- amorphous form of InGaZnO4, O atom (bonded to 2 In and 1 Ga at 1.83 to 2.07 Å), sample 3, generated by quenching, no defect introduced: r2SCAN with semicore states (remark: such values missed their lab check; a learned potential made the glass) quadrupole coupling C_Q of ¹⁷O 5.20 MHz